GaN (gallium nitride), N–In complex (N$_\text{i}$–In$_\text{Ga}$)
functional: HSE06
remark: shallow levels aren't counted
upper limit of the stable charge-state range: 2 e

monoclinic ZrO2 (P21/c), C on O's site next to Y on Zr's site
functional: HSE06
remark: C_O–Y_Zr(+5) may not be converged; shallow levels aren't counted
upper limit of the stable charge-state range: 5 e

2H-tungsten disulfide, N–Mo complex (N$_\text{S}$–Mo$_\text{W}$)
functional: HSE06
remark: shallow levels aren't counted
upper limit of the stable charge-state range: 0 e
min. stable charge state: -1 e

wurtzite AlN (P63mc), Be on Al's site next to Ga on Al's site
functional: HSE06
remark: shallow levels aren't counted
upper limit of the stable charge-state range: 0 e
min. stable charge state: -1 e